Task: estimate the r²SCAN result for a (0001) slab of Hf3Li5N6 (P31m, no. 157).
Answer: specific surface energy 0.63 J/m²

Q: What does PBE0 give for Lu8Si4O19(O2) (P1)?
A: The formation energy per atom is -3.34 eV per atom.